Computed values

[rev-vdW-DF2 on r2SCAN+rVV10 geometries] Si₄₀O₄₀N₁₈C₁₀H₁₄ model of amorphous SiOCN with 11 at.% hydrogen, one CH4 molecule, at one cell's bottleneck, in a ring of 9 Si, 2 C, 4 N and 3 O atoms, centred 1.66 Å from the nearest atom of the undisturbed glass, closest contact H to H 1.79 Å (remark: not checked against measurements; the glass is a bond-switching model): barrier to permeation (highest point of the easiest path through the glass, relative to the free gas) = 1.64 eV, barrier to diffusion (highest point of the easiest path through the glass, relative to the lowest site) = 2.00 eV
[r2SCAN on r2SCAN+rVV10 geometries] methylated silica glass (SiCOH) with three Si atoms for every two methyl groups (simulation cell Si₂₇C₁₈O₄₅H₅₄), one HF molecule, at the limiting aperture of a single model cell, centered 2.19 Å from the closest atom of the undeformed glass, with a nearest contact of 1.87 Å from diffusant H to network H (remark: not checked against measurements; the glass is a bond-switching model; a lower path may be missing): barrier to permeation (highest point of the easiest path through the glass, relative to the free gas) = -0.12 eV, barrier to diffusion (highest point of the easiest path through the glass, relative to the lowest site) = 0.33 eV
[PBE0-D3(BJ) on r2SCAN+rVV10 geometries] SiO₂ in a low-density amorphous state, one Xe atom (remark: not checked against measurements; the glass is a bond-switching model; in some cells the top is approximate, as no saddle converged): barrier to permeation (highest point of the easiest path through the glass, relative to the free gas, median over 5 cells) = 0.36 eV, barrier to diffusion (highest point of the easiest path through the glass, relative to the lowest site, median over 5 cells) = 0.78 eV
[r2SCAN on r2SCAN+rVV10 geometries] Si₃₆O₇₅H₆ model of amorphous SiO₂ with a 1:6 OH-to-Si ratio, one Kr atom, bottleneck geometry for a single cell: centre to nearest atom of the empty glass 2.16 Å, ring composition 7 Si and 7 O, shortest guest–glass separation Kr···O 2.75 Å (remark: not checked against measurements; the glass is a bond-switching model): barrier to permeation (highest point of the easiest path through the glass, relative to the free gas) = 1.62 eV, barrier to diffusion (highest point of the easiest path through the glass, relative to the lowest site) = 1.73 eV
[r2SCAN+rVV10] amorphous SiC:H with a hydrogen content of 42 at.% (simulation cell Si₄₀C₄₄H₆₀), one HCl molecule, at the limiting aperture of a single model cell, centered 1.55 Å from the closest atom of the undeformed glass, with a nearest contact of 1.39 Å from diffusant H to network H (remark: not checked against measurements; the glass is a bond-switching model; for the intact gas, which may also react with the glass): barrier to permeation (highest point of the easiest path through the glass, relative to the free gas) = 1.37 eV, barrier to diffusion (highest point of the easiest path through the glass, relative to the lowest site) = 1.50 eV, zero-point correction to the barrier to permeation = 0.06 eV
[r2SCAN+rVV10] Si₂₈B₆P₄O₇₅ glass (a borophosphosilicate with Si, B and P in the atomic proportions 14:3:2), one Xe atom (remark: not checked against measurements; the glass is a bond-switching model; in some cells a lower path may be missing, or counted from a lower form of the glass): barrier to permeation (highest point of the easiest path through the glass, relative to the free gas, median over 5 cells) = 2.41 eV, barrier to permeation with zero-point energy (highest point of the easiest path through the glass, relative to the free gas, median over 5 cells) = 2.42 eV, barrier to diffusion (highest point of the easiest path through the glass, relative to the lowest site, median over 5 cells) = 2.43 eV, barrier to diffusion with zero-point energy (highest point of the easiest path through the glass, relative to the lowest site, median over 5 cells) = 2.43 eV
[rev-vdW-DF2 on r2SCAN+rVV10 geometries] amorphous-phase Si₄O₅N₂, one Ar atom, at the bottleneck of one simulation cell, within a ring of 6 Si, 1 N and 5 O, centered 1.97 Å from the nearest atom of the unperturbed glass, shortest contact Ar···O 2.54 Å (remark: not checked against measurements; a learned potential made the glass): barrier to permeation (highest point of the easiest path through the glass, relative to the free gas) = 2.15 eV, barrier to diffusion (highest point of the easiest path through the glass, relative to the lowest site) = 2.38 eV
[rev-vdW-DF2 on r2SCAN+rVV10 geometries] Si₃₆F₈O₆₈ model of FSG (SiOF) containing 7 atom % F, one N2 molecule, bottleneck geometry for a single cell: centre to nearest atom of the empty glass 2.42 Å, ring composition 8 Si and 8 O, shortest guest–glass separation N···O 2.73 Å (remark: not checked against measurements; the glass is a bond-switching model): barrier to permeation (highest point of the easiest path through the glass, relative to the free gas) = 0.40 eV, barrier to diffusion (highest point of the easiest path through the glass, relative to the lowest site) = 0.65 eV
[r2SCAN on r2SCAN+rVV10 geometries] amorphous-phase HfSiO₄, one Ne atom, at the bottleneck of one simulation cell, within a ring of 3 Hf, 4 Si and 7 O, centered 1.46 Å from the nearest atom of the unperturbed glass, shortest contact Ne···O 2.32 Å (remark: not checked against measurements; a learned potential made the glass; the top is approximate, as no saddle converged): barrier to permeation (highest point of the easiest path through the glass, relative to the free gas) = 1.33 eV, barrier to diffusion (highest point of the easiest path through the glass, relative to the lowest site) = 1.41 eV
[rev-vdW-DF2 on r2SCAN+rVV10 geometries] amorphous-phase TiSi₂O₆, one H2 molecule, at the bottleneck of one simulation cell, within a ring of 3 Ti, 4 Si and 7 O, centered 2.22 Å from the nearest atom of the unperturbed glass, shortest contact H···O 2.05 Å (remark: not checked against measurements; a learned potential made the glass): barrier to permeation (highest point of the easiest path through the glass, relative to the free gas) = 0.43 eV, barrier to diffusion (highest point of the easiest path through the glass, relative to the lowest site) = 0.56 eV
[r2SCAN on r2SCAN+rVV10 geometries] Si₂₈B₂₄N₅₄C₈H₁₀ model of amorphous SiBCN with 8 at.% hydrogen, one HF molecule, diffusion bottleneck in a single cell, its center 2.05 Å from the closest atom of the guest-free glass, closest contact d(H–N) = 2.08 Å (remark: not checked against measurements; the glass is a bond-switching model; for the intact gas, which may also react with the glass; the gas reacts beyond the saddle): barrier to permeation (highest point of the easiest path through the glass, relative to the free gas) = 0.09 eV, barrier to diffusion (highest point of the easiest path through the glass, relative to the lowest site) = 0.72 eV
[PBE0-D3(BJ) on r2SCAN+rVV10 geometries] P2O5-SiO2 glass with an atomic ratio Si:P of 8:1 (model composition Si₃₂P₄O₇₄), one Cl2 molecule, diffusion bottleneck in a single cell, its center 1.71 Å from the closest atom of the guest-free glass, closest contact d(Cl–O) = 2.73 Å (remark: not checked against measurements; the glass is a bond-switching model; the gas only turns or shifts at the saddle): barrier to permeation (highest point of the easiest path through the glass, relative to the free gas) = 1.78 eV, barrier to diffusion (highest point of the easiest path through the glass, relative to the lowest site) = 2.34 eV